Computed values

Calculations on iodine on the selenium site (I_Se) in wurtzite cadmium selenide [#186] with DFT-HSE06 (remark: this method missed its lab check) yield a highest thermodynamically stable charge state of 1 e and a lowest charge state that is stable of 0.00 e.

With DD-RSH-CAM, we obtain for tungsten on the magnesium site (W_Mg) in ordered Mg0.25Zn0.75Se [#215] (alloy with an ordered atomic arrangement) a highest thermodynamically stable charge state of 2 e and a lowest charge state that is stable of 0.00 e.

With DFT-HSE06, we obtain for Mo-site Bi in free-standing 2H-MoTe2 single layer (remark: a charge is only barely stable) a q_max (stable charge states) of 1 e and a stable charge state, min. of -2 e.

Calculations on erbium on the zirconium site (Er_Zr) in ordered Hf0.5Zr0.5O2 [#4] (alloy with an ordered atomic arrangement) with DFT-HSE06 (remark: not checked against measurements) yield a highest thermodynamically stable charge state of 1 e and a lowest charge state that is stable of -1 e.

With DD-RSH-CAM, we obtain for silicon on the phosphorus site (Si_P) in ordered In0.5Al0.5P [#115] (remark: this method missed its lab check) a highest thermodynamically stable charge state of 1 e and a lowest charge state that is stable of -1 e.

Calculations on a lithium interstitial defect (Li_i) in ordered Ga0.25Al0.75P [#215] (alloy with an ordered atomic arrangement) with DFT-HSE06 (remark: a lower state may be missing; this method missed its lab check) yield a highest thermodynamically stable charge state of 1 e and a lowest charge state that is stable of 0.00 e.

With DFT-HSE06, we obtain for a gold interstitial defect (Au_i) in luzonite-type Ga0.75Al0.25As (alloy with an ordered atomic arrangement) (remark: a lower state may be missing; this method missed its lab check) a highest thermodynamically stable charge state of 1 e and a lowest charge state that is stable of -1 e.

With DD-RSH-CAM, we obtain for Ca on In's site in zinc-blende InSb [F-43m] (remark: a further charge may be stable; this method missed its lab check) a highest thermodynamically stable charge state of 0.00 e and a lowest charge state that is stable of -1 e.

Calculations on Sr on Ce's site in ceria (CeO2) [Fm-3m] with DFT-HSE06 yield a highest thermodynamically stable charge state of 2 e and a lowest charge state that is stable of -2 e.

With DFT-HSE06, we obtain for tantalum on the titanium site (Ta_Ti) in rhombohedral barium titanate (remark: a further charge may be stable; this method missed its lab check) a highest thermodynamically stable charge state of 1 e and a lowest charge state that is stable of 0.00 e.

With r2SCAN with HSE06 band edges, we obtain for interstitial As in PbZrO3 [Pbam] (remark: a lower state may be missing; a further charge may be stable) a highest thermodynamically stable charge state of 5 e and a lowest charge state that is stable of -3 e.

With DD-RSH-CAM, we obtain for interstitial Ni in MgZnO2 [Pmc21] (an ordered alloy) (remark: a lower state may be missing; a further charge may be stable; this method missed its lab check) a highest thermodynamically stable charge state of 2 e and a lowest charge state that is stable of 0.00 e.

With DD-RSH-CAM, we obtain for scandium on the tantalum site (Sc_Ta) in Aurivillius-phase strontium bismuth tantalate [#36] a highest thermodynamically stable charge state of 2 e and a lowest charge state that is stable of -2 e.

Calculations on Pd on Al's site in Ga3AlP4 [P-43m] (an ordered alloy) with DFT-HSE06 yield a highest thermodynamically stable charge state of 1 e.

With DD-RSH-CAM, we obtain for interstitial F in Zn4SeS3 [P-43m] (an ordered alloy) (remark: a lower state may be missing; this method missed its lab check) a highest thermodynamically stable charge state of 1 e and a lowest charge state that is stable of -1 e.

With dielectric-dependent range-separated hybrid r2SCAN, we obtain for W-site Ca in free-standing 2H-WS2 single layer (remark: a further charge may be stable) a q_max (stable charge states) of 1 e and a stable charge state, min. of -2 e.

With r2SCAN with HSE06 band edges, we obtain for a lithium interstitial defect (Li_i) in zincblende aluminum phosphide [#216] (remark: a lower state may be missing) a highest thermodynamically stable charge state of 1 e and a lowest charge state that is stable of 0.00 e.

Calculations on hydrogen on the sulfur site (H_S) in galena (lead sulfide) [#225] with DFT-HSE06 (remark: a further charge may be stable; this method missed its lab check) yield a highest thermodynamically stable charge state of 1 e and a lowest charge state that is stable of 0.00 e.

Calculations on chromium on the aluminum site (Cr_Al) in ordered AlSb0.75As0.25 [#215] (alloy with an ordered atomic arrangement) with r2SCAN+rVV10 with HSE06 band edges (remark: this method missed its lab check) yield a highest thermodynamically stable charge state of 1 e and a lowest charge state that is stable of -1 e.

Calculations on niobium on the gallium site (Nb_Ga) in ordered Ga0.875Al0.125As [#216] (ordered-alloy cell, site 4a, As coordination number 4, mean interatomic distance to these As atoms 2.46 Å) with DD-RSH-CAM yield a highest thermodynamically stable charge state of 1 e and a lowest charge state that is stable of 0.00 e.

Calculations on boron on the aluminum site (B_Al) in rhombohedral perovskite lanthanum aluminate with DD-RSH-CAM (remark: the carriers may be the host's own; a charge may not be stable; a further charge may be stable) yield a highest thermodynamically stable charge state of 4 e.

Calculations on a chlorine interstitial defect (Cl_i) in zincblende cadmium telluride [#216] with DFT-HSE06 (remark: a lower state may be missing; this method missed its lab check) yield a highest thermodynamically stable charge state of 1 e and a lowest charge state that is stable of -1 e.

With DD-RSH-CAM, we obtain for a silicon interstitial defect (Si_i) in ordered Ga0.5Al0.5Sb [#115] (alloy with an ordered atomic arrangement) (remark: a lower state may be missing; a further charge may be stable; this method missed its lab check) a highest thermodynamically stable charge state of 2 e.

With r2SCAN+rVV10 with HSE06 band edges, we obtain for yttrium on the lead site (Y_Pb) in rocksalt lead selenide [#225] (remark: a further charge may be stable; this method missed its lab check) a highest thermodynamically stable charge state of 1 e and a lowest charge state that is stable of 0.00 e.